Calculated properties

HSE06, on the structure from r²SCAN, of the electrons alone, at long wavelengths predicts that NbMnLaSrO6 (Pc, No. 7) has a birefringence of 0.024 and a refractive index of 2.110.

PBE0, of the electrons alone, at long wavelengths gives Lu2RaO4 (Cmcm, No. 63) a birefringence of 0.059 and a refractive index of 1.972.

HSE06, of the electrons alone, at long wavelengths gives BaTeO3 (barium tellurite) (P2_1/m, No. 11) a birefringence of 0.139 and a refractive index of 1.857.

r²SCAN0, of the electrons alone, at long wavelengths gives MgSiO3 (Pbcn) a birefringence of 0.003 and a refractive index of 1.600. In experiments on it, the size of the birefringence is 0.01 (protoenstatite, at 589 nm). In experiments on MgSiO3 (clinoenstatite), the refractive index is 1.654 (at 589 nm, single value for biaxial crystal).